Q: What does LDA give for Ge3 Pt2 Si1 (Pm, no. 6) (remark: doubtful: it includes the strain energy of another functional's geometry)?
A: The excess enthalpy over a mechanical mixture of Pnnm PtGe2 and Pnnm PtSi2 is -1.032 meV atom⁻¹.